| crystal | symmetry | system | functional | remark | result | lab value |
|---|---|---|---|---|---|---|
| tetragonal SrAl₄ | I4/mmm, No. 139 | - | PET-OMat-S (machine-learned potential) | - | volume 22.3 Å³ per atom | - |
| triclinic TiSnGeSiO₈ | P1, No. 1 | - | PBE0 | - | computed band gap 5.89 eV | - |
| MoO3-II | P21/m | sheet, 2 layers | rev-vdW-DF2 | - | electron affinity 6.99 eV | MoO3 (Pnma): electron affinity 6.4 eV |
| chalcopyrite magnesium germanium diphosphide | - | (110) surface plane, 4.1 Å film | HSE06@PBE | - | computed smallest direct gap 2.135 eV | bulk MgGeP2 (sphalerite, F-43m): band gap 2.0 eV |
| tetragonal SnSi₂Ge₃ | I-4m2, No. 119 | - | GGA-PBEsol | doubtful: the gap is so narrow that the bands may be inverted | electron effective mass 0.13 electron masses | - |
| trigonal In₂Ga₃AlN₆ | P3m1, No. 156 | neutral N vacancy (site 1 of 6), 48-atom cell | GGA-PBEsol | - | computed widest gap near the Fermi level 0.713 eV; computed gap between filled and empty levels 0.000 eV | - |
| orthorhombic TaWSi₄ | Cmmm, No. 65 | - | GGA-PBEsol | - | volume 13.9 Å³ per atom | - |
| rhombohedral Al₂CS | R-3m, No. 166 | neutral C vacancy, 28-atom cell | GGA-PBEsol | - | mean outward shift of the defect site's first shell of neighbours 0.135 Å; largest shift of a host atom 0.135 Å | - |